Simulation summary

[DFT (r2SCAN)] Ti3Ta4NbC4 (P3m1): D(E) averaged from about 0.4 eV below to about 0.4 eV above EF = 0.597 states/eV per atom